ordered LuIn0.5Ga0.5 (#123) / HSE / formation energy: -0.54 eV per atom
LuPd5Al4 (#123) / HSE / formation energy: -1.03 eV per atom
Na2O (P63mc) / GGA-PBEsol / formation energy: -1.12 eV per atom; vs experiment: Na2O (Fm-3m): formation enthalpy -414.22 kJ/mol, or -1.431 eV/atom (298.15 K)
MgAu2SiS2TeSe (#9) / WC (remark: doubtful: it includes the strain energy of another functional's geometry) / formation energy: -0.21 eV per atom
MoWSi2C4 (#156) / HSE (remark: doubtful: it includes the strain energy of another functional's geometry) / formation energy: 0.23 eV per atom
Rh3In4 (R-3m) / r²SCAN / formation energy: -0.48 eV per atom
COSe (#160) / vdW-DF2 / formation energy: -0.53 eV per atom
Mn3Co4Sn2 (#164) / HSE (remark: doubtful) / formation energy: -0.22 eV per atom
SnS (#221) / r²SCAN / formation energy: -0.09 eV per atom; vs experiment: SnS (Pnma): formation enthalpy -100 kJ/mol, or -0.518 eV/atom (298 K)
NbSe2 (#186) / vdW-DF2 / formation energy: -0.79 eV per atom
ZrTiW2C3 (#8) / PET-OMat-S (machine-learned potential) / formation energy: -0.51 eV per atom
Mn2CoPb3 (#65) / GGA-PBEsol / formation energy: 0.33 eV per atom